Simulation summary

With r2SCAN meta-GGA, we obtain for GdCoSi2 in Cmcm a modulus of elasticity in shear of 67.3 GPa, a Young modulus of 172 GPa, a Poisson ratio of 0.28, a calculated density of 6.92 g cm⁻³, an inverse volume compressibility of 128 GPa and a universal anisotropy index A^U of 0.18. With r2SCAN+rVV10, we obtain for palladium phosphide sulfide in Pbcn a modulus of elasticity in shear of 32.6 GPa, a Young modulus of 84.7 GPa, a Poisson ratio of 0.30, a calculated density of 5.18 g cm⁻³, an inverse volume compressibility of 51.9 GPa and a universal anisotropy index A^U of 11. Experimentally, PdPS (Pbcn) has a density of 5.23 g/cm³ (single crystal, from lattice constants, X-ray diffraction). With r2SCAN meta-GGA, we obtain for Ir5TaTi4 in P4/mmm a modulus of elasticity in shear of 97.3 GPa, a Young modulus of 259 GPa, a Poisson ratio of 0.33, a calculated density of 14.7 g cm⁻³, an inverse volume compressibility of 256 GPa and a universal anisotropy index A^U of 0.36. With r2SCAN meta-GGA, we obtain for paraelectric tin thiohypodiphosphate a modulus of elasticity in shear of 12.4 GPa, a Young modulus of 30.7 GPa, a Poisson ratio of 0.24, a calculated density of 3.39 g cm⁻³, an inverse volume compressibility of 18.3 GPa and a universal anisotropy index A^U of 2.3. Experimentally, Sn2P2S6 (monoclinic, second modification) has a density of 3.56 g/cm³. Calculations on Al2CaPtSi in I4mm with r2SCAN meta-GGA yield a modulus of elasticity in shear of 54.4 GPa, a Young modulus of 138 GPa, a Poisson ratio of 0.27, a calculated density of 5.70 g cm⁻³, an inverse volume compressibility of 99.2 GPa and a universal anisotropy index A^U of 0.09. Calculations on Ag7Al4Mg in P-3m1 with r2SCAN meta-GGA yield a modulus of elasticity in shear of 29.4 GPa, a Young modulus of 80.3 GPa, a Poisson ratio of 0.37, a calculated density of 7.41 g cm⁻³, an inverse volume compressibility of 100 GPa and a universal anisotropy index A^U of 9.7. Calculations on BaEu2NiO5 in Immm with r2SCAN+U yield a modulus of elasticity in shear of 65.4 GPa, a Young modulus of 169 GPa, a Poisson ratio of 0.29, a calculated density of 7.53 g cm⁻³, an inverse volume compressibility of 133 GPa and a universal anisotropy index A^U of 0.61. Calculations on SrHfBi2 in R-3m with r2SCAN+rVV10 yield a modulus of elasticity in shear of 31.2 GPa, a Young modulus of 78.2 GPa, a Poisson ratio of 0.25, a calculated density of 9.04 g cm⁻³, an inverse volume compressibility of 53.1 GPa and a universal anisotropy index A^U of 1.7. Calculations on HfIrNi4 in F-43m with r2SCAN meta-GGA yield a modulus of elasticity in shear of 118 GPa, a Young modulus of 303 GPa, a Poisson ratio of 0.29, a calculated density of 13.5 g cm⁻³, an inverse volume compressibility of 235 GPa and a universal anisotropy index A^U of 0.01. Calculations on Au4Si2Y in Cmmm with r2SCAN meta-GGA yield a modulus of elasticity in shear of 31.8 GPa, a Young modulus of 87.9 GPa, a Poisson ratio of 0.38, a calculated density of 12.1 g cm⁻³, an inverse volume compressibility of 122 GPa and a universal anisotropy index A^U of 1.2. With r2SCAN meta-GGA, we obtain for CuGeMnS4 in Imma a modulus of elasticity in shear of 35.0 GPa, a Young modulus of 91.7 GPa, a Poisson ratio of 0.31, a calculated density of 4.28 g cm⁻³, an inverse volume compressibility of 80.9 GPa and a universal anisotropy index A^U of 1.8. Calculations on Au2CrPd in P4/mmm with r2SCAN meta-GGA yield a modulus of elasticity in shear of 38.7 GPa, a Young modulus of 107 GPa, a Poisson ratio of 0.38, a calculated density of 14.1 g cm⁻³, an inverse volume compressibility of 146 GPa and a universal anisotropy index A^U of 2.3. Calculations on Fe2Pd3Rh in Cmmm with r2SCAN meta-GGA yield a modulus of elasticity in shear of 71.0 GPa, a Young modulus of 189 GPa, a Poisson ratio of 0.33, a calculated density of 10.5 g cm⁻³, an inverse volume compressibility of 190 GPa and a universal anisotropy index A^U of 1.2. Calculations on AlAs2Cs2Rb in Ibam with r2SCAN+rVV10 yield a modulus of elasticity in shear of 10.1 GPa, a Young modulus of 25.5 GPa, a Poisson ratio of 0.26, a calculated density of 4.15 g cm⁻³, an inverse volume compressibility of 17.3 GPa and a universal anisotropy index A^U of 1.3. With r2SCAN+rVV10, we obtain for Ba2Se4Ti in P21/m a modulus of elasticity in shear of 14.2 GPa, a Young modulus of 37.1 GPa, a Poisson ratio of 0.30, a calculated density of 4.89 g cm⁻³, an inverse volume compressibility of 28.8 GPa and a universal anisotropy index A^U of 2.3. Calculations on Ba2CaO8V2 in R-3m with r2SCAN meta-GGA yield a modulus of elasticity in shear of 31.7 GPa, a Young modulus of 84.5 GPa, a Poisson ratio of 0.33, a calculated density of 4.62 g cm⁻³, an inverse volume compressibility of 81.7 GPa and a universal anisotropy index A^U of 0.33.